## [Ba(C10H12N2O8)(H2O)2]2- in aqueous media, roughly dodecahedral, singlet, ligand bound by 2 amine N and 4 carboxyl O; ligand, in any protonation state: ethylenediaminetetraacetate
B3LYP-D4/C-PCM with no outer waters results
bond distance d(O–H) for the H with the most positive atomic charge: 0.970 Å
ZPVE: 737.6 kJ/mol
Ba coordination number: 8

## [Cu(C10H12N2O8)(OH)]3- (solvent: water), distorted octahedral, doublet, ligand bound by 2 amine N and 3 carboxyl O; ligand, in any protonation state: ethylenediaminetetraacetate
B3LYP-D4/C-PCM with no outer waters results
bond distance d(O–H) for the H with the most positive atomic charge: 0.967 Å
ZPVE: 651.6 kJ/mol
Cu coordination number: 6

## [Ti(C6H13NO3)(OH)2] species in an aqueous medium, distorted octahedral, singlet, ligand bound by 2 alcohol O, 1 alcohol OH and 1 amine N, protonated at coordinated alcohol O; ligand, in any protonation state: triethanolamine
B3LYP-D4/C-PCM with no outer waters results
bond distance d(O–H) for the H with the most positive atomic charge: 0.971 Å
ZPVE: 597.3 kJ/mol
Ti coordination number: 6

## [Hg(C3H4N2)2(H2O)2]2+ cation in aqueous media, distorted seesaw, singlet, ligand bound by 2 ring N, protonated at ring N ×2; ligand, in any protonation state: pyrazole
B3LYP-D4/C-PCM with no outer waters results
bond distance d(O–H) for the H with the most positive atomic charge: 0.970 Å
ZPVE: 508.4 kJ/mol
Hg coordination number: 4

## [Cr(C3H4N2)2(H2O)4]³⁺(aq), octahedral, quartet, ligand bound by 2 ring N, protonated at ring N ×2; ligand, in any protonation state: pyrazole
B3LYP-D4/C-PCM with no outer waters results
bond distance d(O–H) for the H with the most positive atomic charge: 0.974 Å
ZPVE: 655.2 kJ/mol
Cr coordination number: 6

## [Hf(H3SiO4)2(OH)3(H2O)]⁻(aq), octahedral, singlet, ligand bound by 2 O, protonated at O ×6; ligand, in any protonation state: silicate
B3LYP-D4/C-PCM with no outer waters results
bond distance d(O–H) for the H with the most positive atomic charge: 0.971 Å
ZPVE: 410.6 kJ/mol
Hf coordination number: 6

## aqueous [Fe(C2H3O2)2(H2O)4], octahedral, quintet, ligand bound by 2 carboxyl O; ligand, in any protonation state: acetate
B3LYP-D4/C-PCM with no outer waters results
bond distance d(O–H) for the H with the most positive atomic charge: 0.971 Å
ZPVE: 519.7 kJ/mol
Fe coordination number: 6

## [WCl(OH)5]2- in aqueous media, octahedral, triplet
B3LYP-D4/C-PCM with no outer waters results
bond distance d(O–H) for the H with the most positive atomic charge: 0.969 Å
ZPVE: 168.7 kJ/mol
W coordination number: 6

## aqueous [Co(C6H6O7)(H2O)3]⁺, octahedral, singlet, ligand bound by 1 alcohol OH and 2 carboxyl O, protonated at carboxyl O and coordinated alcohol O; ligand, in any protonation state: citrate
B3LYP-D4/C-PCM with no outer waters results
remark: a species may have a lower form
bond distance d(O–H) for the H with the most positive atomic charge: 0.974 Å
ZPVE: 552.6 kJ/mol
Co coordination number: 6

## [Sn(H3SiO4)2(OH)2(H2O)2] species in an aqueous medium, octahedral, singlet, ligand bound by 2 O, protonated at O ×6; ligand, in any protonation state: silicate
B3LYP-D4/C-PCM with no outer waters results
bond distance d(O–H) for the H with the most positive atomic charge: 0.973 Å
ZPVE: 453.6 kJ/mol
Sn coordination number: 6

## aqueous [Cu(CN)2(H2O)]⁻, T-shaped, singlet, ligand bound by 2 C; ligand, in any protonation state: cyanide
B3LYP-D4/C-PCM with no outer waters results
bond distance d(O–H) for the H with the most positive atomic charge: 0.970 Å
ZPVE: 99.2 kJ/mol
Cu coordination number: 3